## Si(100)-(2×1), with one H on each dimer atom, band of the symmetric Si-O stretch of O bonded to C and Si (the higher in wavenumber of 2 such; one mode per cell) at the reacting site after the step Si-H* + SiPh(OMe)3 → Si-SiPh(OMe)2* + MeOH, 1.2 nm² cell
rev-vdW-DF2 results
remark: not checked against measurements; the product may have lower forms
infrared intensity per cell for polarization perpendicular to the surface: 4.6 km/mol